Computed values

When Hg3MoN4 [Pmn21] is calculated with TASK, the calculated direct gap Eg,dir is 1.031 eV.

When rhombohedral HfO₆SiSn₂ [No. 146] (under biaxial strain of -1% in the (0001) plane) is calculated with SCAN, the calculated direct gap Eg,dir is 3.593 eV.

We ran r2SCAN+SOC on tetragonal Au₂InY₃ [No. 123] (under biaxial strain of +2% in the (100) plane) and found that its V/N is 24.6 Å³/atom.

We ran r2SCAN on monoclinic PbSnTe₃Tl₂ [No. 8] and found that its density is 7.340 g cm⁻³, its average nearest-neighbor distance is 3.057 angstrom, its a-axis lattice constant is 15.29 angstrom, its cell length b is 4.610 angstrom, its lattice parameter c is 7.176 angstrom and its lattice parameter β (conventional cell) is 91.98 °.

When tetragonal GeMo₂Si₃ [No. 99] is calculated with r2SCAN, the V/N is 13.8 Å³/atom.

We ran MACE-MPA-0 (machine-learned potential) on LaYInGa [P4mm] and found that its lowest q = 0 optical phonon frequency ν_opt (minus sign if imaginary) is 76.04 cm^-1.

We ran r2SCAN on Sn2Ge4SiC [Fmm2] (+2.4% uniaxial strain along [001], other dimensions held) and found that its average DOS within approximately ±0.2 eV of the Fermi level is 0.035 states/eV per atom, its strain energy is 5.075 meV atom⁻¹ and its stress along the uniaxial loading direction (positive for tension) is 3.047 GPa.

When trigonal S₄Se₂Sn₂Ti [No. 164] is calculated with HISS, the calculated band gap is 1.34 eV.

When PdGeF6 [R-3m] is calculated with PBEsol, the average nearest-neighbor distance is 1.967 angstrom.

We ran rVV10 on trigonal Te₆Ti₂Zr [No. 162] and found that its V/N is 29.2 Å³/atom.

When Hf3S2Se2Te2 [P3m1] is calculated with r2SCAN+D3(BJ), the average DOS within approximately ±0.2 eV of the Fermi level is 0.157 states/eV per atom.

We ran PET-OMat-S (machine-learned potential) on orthorhombic Hf₃N₄Sc [No. 65] and found that its V/N is 11.6 Å³/atom.

When zinc-blende GaSb [F-43m] is calculated with r2SCAN+D4, the V/N is 28.4 Å³/atom.

We ran HSE06 on GaBr2I [P63/mmc] and found that its calculated band gap is 1.77 eV.

We ran vdW-DF-C09 on Zr3Zn [I4/mmm] and found that its V/N is 19.7 Å³/atom.

When Li2MnSnSe4 [I-4] is calculated with PBEsol, the net magnetic moment μ is 0.00 μB per atom.